Computed values

[HSE] Heusler ScAu2Al(110) surface, 11.5 Å slab: mean density of states in a window of roughly ±0.2 eV centred on E_F = 0.389 states/eV per atom
[HSE] tetragonal TaPd8 (I4/mmm): mean density of states in a window of roughly ±0.2 eV centred on E_F = 0.397 states/eV per atom
[rVV10] Heusler ScCu2Al(110) surface, 4.3 Å slab: mean density of states in a window of roughly ±0.2 eV centred on E_F = 0.534 states/eV per atom
[r²SCAN] monoclinic Zr2CoGe(110) surface (P21/m), 9.0 Å slab: mean density of states in a window of roughly ±0.2 eV centred on E_F = 0.836 states/eV per atom
[HSE] hexagonal Sr2NiCu(10-10) surface (P63/mmc), 10.8 Å slab: mean density of states in a window of roughly ±0.2 eV centred on E_F = 0.471 states/eV per atom
[MS-PBEl] cubic TiNbMo2 (Fm-3m): mean density of states in a window of roughly ±0.2 eV centred on E_F = 1.152 states/eV per atom, Fermi velocity averaged over the Fermi surface = 4.941 10⁵ m/s
[r²SCAN] tetragonal TaRhCoZn(100) surface (I-4m2), 4.0 Å slab: mean density of states in a window of roughly ±0.2 eV centred on E_F = 0.735 states/eV per atom
[HISS] YFe2Ge2 (I4/mmm), (100) surface, 5.9 Å film: mean density of states in a window of roughly ±0.2 eV centred on E_F = 0.338 states/eV per atom, near-E_F spin polarization = 22.77 %, highest spin magnetic moment among all atomic sites = 2.892 Bohr magnetons
[GGA-PBEsol] tetragonal Co4Ni5 (I4/mmm): mean density of states in a window of roughly ±0.2 eV centred on E_F = 0.993 states/eV per atom, near-E_F spin polarization = -68.58 %, highest spin magnetic moment among all atomic sites = 1.672 Bohr magnetons
[DFT-LDA] orthorhombic HfZr2Rh3(001) surface (Immm), 14.9 Å slab: mean density of states in a window of roughly ±0.2 eV centred on E_F = 0.565 states/eV per atom
[GGA-PBEsol] orthorhombic TaV4Ga3 (Immm): mean density of states in a window of roughly ±0.2 eV centred on E_F = 0.669 states/eV per atom
[r2SCAN+D4] trigonal SrLaZn2Si2(11-20) surface (P-3m1), 6.3 Å slab: mean density of states in a window of roughly ±0.2 eV centred on E_F = 0.475 states/eV per atom
[GGA-PBEsol] Ir4Co, (0001)-oriented film, parent-cubic {111} orientation, thickness of about 11 Å, with replacement of the outermost iridium by rhodium: mean density of states in a window of roughly ±0.2 eV centred on E_F = 1.403 states/eV per atom, near-E_F spin polarization = -7.52 %, highest spin magnetic moment among all atomic sites = 1.473 Bohr magnetons
[HSE] rhombohedral Fe2Co3(0001) surface (R-3m), 4.0 Å slab: mean density of states in a window of roughly ±0.2 eV centred on E_F = 0.344 states/eV per atom, near-E_F spin polarization = -31.04 %, highest spin magnetic moment among all atomic sites = 3.216 Bohr magnetons
[r2SCAN-L] tetragonal Pt2NiAg (P4/mmm): mean density of states in a window of roughly ±0.2 eV centred on E_F = 0.807 states/eV per atom, Fermi velocity averaged over the Fermi surface = 4.012 10⁵ m/s, near-E_F spin polarization = -48.00 %, highest spin magnetic moment among all atomic sites = 0.879 Bohr magnetons
[HSE] tetragonal CaCo2Si2N (I4/mmm): mean density of states in a window of roughly ±0.2 eV centred on E_F = 0.455 states/eV per atom